Computed values

Q: What does r²SCAN give for monoclinic Cu3V4Se8 (space group Cm, #8)?
A: The Cu 3d electron count per atom (filled states) is 9.7, the normalized first moment of the occupied Cu 3d projected density of states about EF is -2.41 eV, the V 3d electron count per atom (filled states) is 3.7, the normalized first moment of the occupied V 3d projected density of states about EF is -1.81 eV, the Se 4p electron count per atom (filled states) is 4.7 and the normalized first moment of the occupied Se 4p projected density of states about EF is -3.41 eV.

Q: What does r²SCAN give for tetragonal double perovskite Sr2CdWO6?
A: The Cd 4d electron count per atom (filled states) is 9.9, the occupied Cd 4d band centre relative to the VBM is -6.25 eV, the W 5d electron count per atom (filled states) is 3.0, the occupied W 5d band centre relative to the VBM is -4.17 eV, the O 2p electron count per atom (filled states) is 5.1 and the occupied O 2p band centre relative to the VBM is -2.11 eV.

Q: What does r²SCAN give for tetragonal V2CrGe (space group P4_2/mmc, #131)?
A: The V 3d electron count per atom (filled states) is 4.0, the normalized first moment of the occupied V 3d projected density of states about EF is -1.65 eV, the Cr 3d electron count per atom (filled states) is 5.2, the normalized first moment of the occupied Cr 3d projected density of states about EF is -2.02 eV, the Ge 4s electron count per atom (filled states) is 1.3 and the normalized first moment of the occupied Ge 4s projected density of states about EF is -9.80 eV.

Task: estimate the r2SCAN+rVV10 result for monoclinic KTl2BS3 (space group P2_1/m, #11).
Answer: K 3p electron count per atom (filled states) 6.0, occupied K 3p band centre relative to the VBM -13.86 eV, Tl 6s electron count per atom (filled states) 1.8, occupied Tl 6s band centre relative to the VBM -4.55 eV, Tl 6p electron count per atom (filled states) 1.0 and B 2p electron count per atom (filled states) 2.3

Q: What does r²SCAN give for hexagonal ZnHf3N2 (space group P6_3/mmc, #194)?
A: The Zn 3d electron count per atom (filled states) is 9.9, the normalized first moment of the occupied Zn 3d projected density of states about EF is -7.04 eV, the Hf 5d electron count per atom (filled states) is 2.7, the normalized first moment of the occupied Hf 5d projected density of states about EF is -3.34 eV, the N 2p electron count per atom (filled states) is 4.1 and the normalized first moment of the occupied N 2p projected density of states about EF is -5.78 eV.

Q: What does r²SCAN give for hexagonal FeV3S6 (space group P6_322, #182)?
A: The Fe 3d electron count per atom (filled states) is 6.4, the normalized first moment of the occupied Fe 3d projected density of states about EF is -3.03 eV, the V 3d electron count per atom (filled states) is 3.9, the normalized first moment of the occupied V 3d projected density of states about EF is -2.43 eV, the S 3p electron count per atom (filled states) is 4.5 and the normalized first moment of the occupied S 3p projected density of states about EF is -3.95 eV.

Q: What does r2SCAN+rVV10 give for hexagonal TaSe2 (space group P6_3mc, #186)?
A: The Ta 5d electron count per atom (filled states) is 3.9, the Se 4p electron count per atom (filled states) is 4.3 and the normalized first moment of the occupied Se 4p projected density of states about EF is -3.82 eV.

Task: estimate the r2SCAN+rVV10 result for hexagonal CsAs (space group P-62m, #189).
Answer: Cs 5p electron count per atom (filled states) 5.9, occupied Cs 5p band centre relative to the VBM -9.84 eV, As 4s electron count per atom (filled states) 1.7, occupied As 4s band centre relative to the VBM -10.26 eV, As 4p electron count per atom (filled states) 3.9 and occupied As 4p band centre relative to the VBM -2.31 eV